First-principles data

MgCuAgI4 (space group #39) by AK13 (remark: doubtful) => hole mass (harmonic mean over directions) 1.894 m_e
caesium hexachloroniobate(V) (CsNbCl6) (space group #216) by MS-B86bl (remark: doubtful) => hole mass (harmonic mean over directions) 5.971 m_e